First-principles data

According to DFT (PBEsol), rutile-type ruthenium dioxide (-0.5% strain applied along the [001] axis) has an average Poisson strain of 0.190 %.
According to WC, CuIn₂ [P-3m1, no. 164] has a DOS near EF (about ±0.2 eV) of 0.359 states/eV per atom.